Calculations on LiNO3 in No. 167 with PBE yield a ΔEf of -1.04 eV atom⁻¹. Experimentally, it has a formation enthalpy of -482.33 kJ/mol (298 K). Calculations on Ti2CaSrO6 in No. 225 with AM05 (remark: doubtful: it includes the strain energy of another functional's geometry) yield a ΔEf of -3.27 eV atom⁻¹. With PBE+D3(BJ), we obtain for Ga2Li2SSe3 in No. 156 a ΔEf of -0.54 eV atom⁻¹. Calculations on Al2PtNiRu in No. 107 with r²SCAN (remark: doubtful: it includes the strain energy of another functional's geometry) yield a ΔEf of -0.34 eV atom⁻¹. Calculations on ordered Ba0.8Sr0.2O in No. 139 with SevenNet-0 (machine-learned potential) yield a ΔEf of -2.58 eV atom⁻¹. With r2SCAN+rVV10, we obtain for WNbS3Se in P3m1 (remark: doubtful: it includes the strain energy of another functional's geometry) a ΔEf of -0.98 eV atom⁻¹. Calculations on Cr3Mg2O8 in No. 186 with PBE+U yield a ΔEf of -2.38 eV atom⁻¹. Calculations on Li4Sr in P63/mmc with PET-OMat-S (machine-learned potential) yield a ΔEf of 0.00 eV atom⁻¹. Calculations on GaInNSb in No. 8 with r²SCAN (remark: doubtful: it includes the strain energy of another functional's geometry) yield a ΔEf of 0.01 eV atom⁻¹. With WC, we obtain for NbW3Ta2C6 in No. 8 (remark: doubtful: it includes the strain energy of another functional's geometry) a ΔEf of -0.27 eV atom⁻¹. Calculations on Ga2Fe3Cr3C2 in No. 115 with r²SCAN (remark: doubtful: it includes the strain energy of another functional's geometry) yield a ΔEf of 0.07 eV atom⁻¹. With LDA, we obtain for CdHgSeTe in No. 156 a ΔEf of -0.24 eV atom⁻¹. With PBE, we obtain for CTi2O6 in C222 a ΔEf of -2.34 eV atom⁻¹. With PET-OMAD-S (machine-learned potential), we obtain for LiB in No. 194 a ΔEf of -0.13 eV atom⁻¹. Calculations on defect chalcopyrite Ga2HgS4 with PBE+D3(BJ) yield a ΔEf of -0.66 eV atom⁻¹. Calculations on CuCo in No. 227 with PBE (remark: doubtful: it includes the strain energy of another functional's geometry) yield a ΔEf of 0.14 eV atom⁻¹. Calculations on TiGeSiO6 in No. 3 with r²SCAN yield a ΔEf of -2.66 eV atom⁻¹. Calculations on Zr2Sr2Se3Te3 in No. 38 with r2SCAN+rVV10 (remark: doubtful: it includes the strain energy of another functional's geometry) yield a ΔEf of -1.47 eV atom⁻¹. With revPBE, we obtain for NiCoSi2 in No. 4 (remark: doubtful: it includes the strain energy of another functional's geometry) a ΔEf of -0.45 eV atom⁻¹. With PBE, we obtain for W3TiS6Se2 in P3m1 (remark: doubtful: it includes the strain energy of another functional's geometry) a ΔEf of -0.84 eV atom⁻¹. Calculations on HgSc2O2Te2 in No. 160 with PBE+D3(BJ) yield a ΔEf of -1.31 eV atom⁻¹. Calculations on VTa3S10 in No. 6 with LDA yield a ΔEf of -0.74 eV atom⁻¹. Calculations on Ni2Ir4Fe3Si3 in No. 164 with AM05 (remark: doubtful: it includes the strain energy of another functional's geometry) yield a ΔEf of -0.31 eV atom⁻¹. Calculations on Zn2BNbAs4 in No. 82 with LDA (remark: doubtful: it includes the strain energy of another functional's geometry) yield a ΔEf of 0.10 eV atom⁻¹.